Within r2SCAN ΔSCF on HSE06 geometries, an N atom (bonded to 3 Si at 1.72 to 1.80 Å; 0.4 Å into the amorphous SiO2 from the interface) in a stack of nitrogen-containing SiO2 on the (001) surface of silicon (remark: atoms' shifts narrowly missed their lab check; one small model of the interface) is found to have a core-level N 1s binding energy (from the valence band maximum of Si, calibrated to one measured line) of 397.66 eV.
The reaction O-H* + Hf(NMe2)4 → O-Hf(NMe2)3* + HNMe2 (Hf(NMe2)4 = tetrakis(dimethylamido)hafnium) at a full inhibitor layer of 2,2,6,6-tetramethyl-3,5-heptanedione (enol) (bound by Hthd + OH* → C11H19O2* + H2O; 1.4 per nm²), less one molecule per cell, on amorphous SiO2 with 4.1 OH per 100 Å² of surface (10 Pa gas pressure, 1.45 nm² cell) was studied in transition-state theory on rev-vdW-DF2//r2SCAN+rVV10 (remark: not checked against measurements; from a constrained structure, not a true saddle; one patch of a glass that a learned potential made; the slab has a lower form; with estimated vibrations), where its Arrhenius activation energy of the reaction from the adsorbed state (250 °C) equals 0.10 eV, its log10 of the rate constant of the reaction from the adsorbed state in s⁻¹ (250 °C) equals 12.1 and its log10 of the reaction probability per collision (250 °C) equals -2.1.